DFT results

Within r²SCAN with HSE06 band edges, a C substitutional on N in SrMg3SiN4 [I4_1/a] (Wyckoff position 16f (0.05, 0.08, 0.2), at the chemical potential limit most favorable to the defect) is found to have a formation energy for EF in the middle of the band gap of 1.49 eV. Within r²SCAN+rVV10 with HSE06 band edges, Li on Mg's site in MgZnSe2 [Cm] (site 2a at 0 0 0, in the growth that favours it most) (remark: further charges may be stable) is found to have a formation energy for EF in the middle of the band gap of 0.09 eV.